Calculated properties

AlZr2Hf4As2 (space group Amm2, No. 38) by DFT-r2SCAN => density 10.01 g/cc, average nearest-neighbor distance 2.778 Å, unit-cell edge length a 3.849 Å, b 12.65 Å, lattice parameter c 7.317 Å, average distance from Zr to its 11 nearest neighbors 3.030 Å
Zn2Cu2PdTi2 (space group R-3m, No. 166), Zn_Pd^0 center, 28-atom cell by DFT-r2SCAN => N(E) within ~0.4 eV of EF 0.425 states/eV per atom, spin polarization near the Fermi level 4.55 %, total spin magnetic moment of the cell 4.769 μ_B, max. atomic spin moment ms 0.514 μ_B
LaNa3Cl6 (space group R-3, No. 148), (11-20) face, 3.5 Å film by DFT-HSE06 => ionization potential 8.0 eV
Sn4PdIr2 (space group R-3m, No. 166), (10-11) face, 7.2 Å film by DFT-r2SCAN => theoretical energy gap 0.0 eV
ScYAs2O8 (space group I-4m2, No. 119), As_Sc^0 center, 48-atom cell, from the pure elements by DFT-r2SCAN => E_form 8.7 eV
AlCu, (010) film, about 8 Å thick (on the ordered crystal's own axes), with In for the outermost Al by HISS => theoretical energy gap 0.0 eV
CuSiAsS (space group R3m, No. 160), (11-20) face, 9.4 Å film by DFT-r2SCAN => average nearest-neighbor distance 2.211 Å, film thickness measured between the outermost atomic centers 8.149 Å, minimum nearest-neighbour distance 2.073 Å
InAuNi4 (space group F-43m, No. 216), V_In^0 center, 24-atom cell, from the pure elements by r2SCAN+rVV10 (remark: not the ground state; doubtful) => E_form 2.5 eV